Computed values

transition-state theory on HSE06-D3(BJ)//r²SCAN+rVV10 predicts that H2O adsorbed on a full inhibitor layer of (dimethylamino)trimethylsilane (bound by SiMe3(NMe2) + H* → SiC3H9* + C2H7N; 2.0 per nm²) on β-Si3N4(0001) surface terminated with 6.0 OH nm⁻² and 6.0 NH nm⁻² (1.50 nm² supercell, gas pressure 10 Pa) (remark: r2SCAN+rVV10 missed its lab check on layers' densities and losses; the slab has a lower form) has a log₁₀ of the equilibrium fractional surface coverage of the undissociated molecule at 250 °C, reactions excluded of -9.0.
transition-state theory on r²SCAN+rVV10 gives tetrakis(dimethylamido)hafnium adsorbed on a full inhibitor layer of (dimethylamino)trimethylsilane (bound by SiMe3(NMe2) → SiC5H14N* + ½ H2; 1.9 per nm²), less one molecule per cell, on bare Ru(0001) (1.57 nm² cell, gas at 10 Pa) (remark: not checked against measurements; with estimated vibrations) a log₁₀ of the equilibrium fractional surface coverage of the undissociated molecule at 250 °C, reactions excluded of 0.0.
transition-state theory on rev-vdW-DF2//r²SCAN+rVV10 gives trichloro(cyclopentadienyl)hafnium adsorbed on a full inhibitor layer of butanethiol (bound by BuSH → C4H9* + S* + ½ H2; 2.7 per nm²), less one molecule per cell, on clean W(110) (1.48 nm² supercell, gas pressure 10 Pa) (remark: not checked against measurements; with estimated vibrations) a log₁₀ of the equilibrium fractional surface coverage of the undissociated molecule at 250 °C, reactions excluded of -0.2.
transition-state theory on optB88-vdW//r²SCAN+rVV10 gives bis(ethylcyclopentadienyl)ruthenium adsorbed on a full inhibitor layer of (dimethylamino)trimethylsilane (bound by SiMe3(NMe2) + H* → SiC3H9* + C2H7N; 3.4 per nm²) on amorphous TiO2 with 4.1 OH per nm² (1.46 nm² cell, gas at 10 Pa) (remark: not checked against measurements; one patch of a glass that a learned potential made; with estimated vibrations) a log₁₀ of the equilibrium fractional surface coverage of the undissociated molecule at 250 °C, reactions excluded of -5.9.
transition-state theory on ωB97M-V//r²SCAN+rVV10 predicts that tricarbonyl(1,3-cyclohexadiene)ruthenium adsorbed on a full inhibitor layer of butylphosphonic acid (bound by BuPO3H2 + OH* → PC4H10O3* + H2O; 3.4 per nm²), less one molecule per cell, on OH-terminated amorphous SiO2 (4.1 OH nm⁻²) (1.45 nm² supercell, gas pressure 10 Pa) (remark: not checked against measurements; one patch of a glass that a learned potential made; the slab has a lower form; with estimated vibrations) has a log₁₀ of the equilibrium fractional surface coverage of the undissociated molecule at 250 °C, reactions excluded of -5.9.
transition-state theory on optB88-vdW//r²SCAN+rVV10 gives bis(ethylcyclopentadienyl)ruthenium adsorbed on a full inhibitor layer of methanesulfonic acid (bound by MeSO3H → CH3SO3* + ½ H2; 5.4 per nm²), less one molecule per cell, on clean Cu(111) (1.48 nm² supercell, gas pressure 10 Pa) (remark: not checked against measurements; the reference layer relaxed to a lower form; with estimated vibrations) a log₁₀ of the equilibrium fractional surface coverage of the undissociated molecule at 250 °C, reactions excluded of -5.5.
transition-state theory on rev-vdW-DF2//r²SCAN+rVV10 predicts that bis(tert-butylimido)bis(dimethylamido)molybdenum adsorbed on hydroxylated monoclinic ZrO2(-111) facet bearing 4.5 bridging OH groups per square nanometer (1.33 nm² supercell, gas pressure 10 Pa) (remark: not checked against measurements; includes a rearrangement of the surface) has a log₁₀ of the equilibrium fractional surface coverage of the undissociated molecule at 250 °C, reactions excluded of -5.7.
transition-state theory on HSE06-D3(BJ)//r²SCAN+rVV10 gives PH3 adsorbed on (110)-oriented silicon terminated with one hydrogen per topmost surface atom (1.25 nm² supercell, gas pressure 10 Pa) (remark: not checked against measurements) a log₁₀ of the equilibrium fractional surface coverage of the undissociated molecule at 250 °C, reactions excluded of -7.9.
transition-state theory on r²SCAN+rVV10 gives tetrakis(dimethylamido)zirconium adsorbed on a full inhibitor layer of aniline (bound by aniline → C6H6N* + ½ H2; 4.5 per nm²) on clean TiN(100) surface (1.78 nm² supercell, gas pressure 10 Pa) (remark: not checked against measurements; its electronic state is in doubt; with estimated vibrations) a log₁₀ of the equilibrium fractional surface coverage of the undissociated molecule at 250 °C, reactions excluded of -9.3.
transition-state theory on rev-vdW-DF2//r²SCAN+rVV10 gives SiH2Cl2 adsorbed on bare Ge(100) slab with buckled Ge–Ge dimers in p(2×2) periodicity (1.28 nm² supercell, gas pressure 10 Pa) (remark: this method missed its lab check on desorption) a log₁₀ of the equilibrium fractional surface coverage of the undissociated molecule at 250 °C, reactions excluded of -8.7.
transition-state theory on r²SCAN+rVV10 predicts that bis(2,4-dimethylpentadienyl)ruthenium adsorbed on amorphous WO3, OH coverage 4.1 nm⁻² (native WOx model) (1.46 nm² supercell, gas pressure 10 Pa) (remark: not checked against measurements; one patch of a glass that a learned potential made) has a log₁₀ of the equilibrium fractional surface coverage of the undissociated molecule at 250 °C, reactions excluded of -3.5.
transition-state theory on optB88-vdW//r²SCAN+rVV10 gives bis(cyclopentadienyl)dimethylhafnium adsorbed on a full inhibitor layer of bis(dimethylamino)dimethylsilane (bound by SiMe2(NMe2)2 + H* → SiC4H12N* + C2H7N; 1.7 per nm²) on OH-terminated amorphous HfO2 (6.7 OH nm⁻²) (1.19 nm² supercell, gas pressure 10 Pa) (remark: not checked against measurements; one patch of a glass that a learned potential made; with estimated vibrations) a log₁₀ of the equilibrium fractional surface coverage of the undissociated molecule at 250 °C, reactions excluded of -6.9.
transition-state theory on optB88-vdW//r²SCAN+rVV10 gives (dimethylamino)trimethylsilane adsorbed on bare amorphous Al2O3 surface (1.11 nm² supercell, gas pressure 10 Pa) (remark: not checked against measurements; one patch of a glass that a learned potential made) a log₁₀ of the equilibrium fractional surface coverage of the undissociated molecule at 250 °C, reactions excluded of 0.0.
transition-state theory on r²SCAN+rVV10 gives trimethylgallium adsorbed on a full inhibitor layer of (dimethylamino)trimethylsilane (bound by SiMe3(NMe2) → SiC5H14N* + ½ H2; 2.0 per nm²), less one molecule per cell, on clean Mo(110) (1.54 nm² supercell, gas pressure 10 Pa) (remark: not checked against measurements; with estimated vibrations) a log₁₀ of the equilibrium fractional surface coverage of the undissociated molecule at 250 °C, reactions excluded of 0.0.
transition-state theory on ωB97M-V//r²SCAN+rVV10 predicts that H2O adsorbed on a full inhibitor layer of (dimethylamino)trimethylsilane (bound by SiMe3(NMe2) + H* → SiC3H9* + C2H7N; 3.9 per nm²) on OH-terminated amorphous Ta2O5 (4.7 OH nm⁻²) (1.27 nm² supercell, gas pressure 10 Pa) (remark: r2SCAN+rVV10 missed its lab check on layers' densities and losses; one patch of a glass that a learned potential made; the slab has a lower form) has a log₁₀ of the equilibrium fractional surface coverage of the undissociated molecule at 250 °C, reactions excluded of -5.5.
transition-state theory on optB88-vdW//r²SCAN+rVV10 predicts that (cyclopentadienyl)tris(dimethylamido)hafnium adsorbed on clean (001) surface of C54-type TiSi2 (1.57 nm² supercell, gas pressure 10 Pa) (remark: not checked against measurements; the adsorbed molecule has a nearly broken bond; the slab has a lower form) has a log₁₀ of the equilibrium fractional surface coverage of the undissociated molecule at 250 °C, reactions excluded of 0.0.
transition-state theory on r²SCAN+rVV10 predicts that MoCl5 adsorbed on a full inhibitor layer of aniline (bound by aniline → C6H6N* + H*; 2.7 per nm²), less one molecule per cell, on bare NiSi(010) surface, indexed in Pnma with b as the shortest axis (1.13 nm² supercell, gas pressure 10 Pa) (remark: not checked against measurements; the slab has a lower form; with estimated vibrations) has a log₁₀ of the equilibrium fractional surface coverage of the undissociated molecule at 400 °C, reactions excluded of 0.0.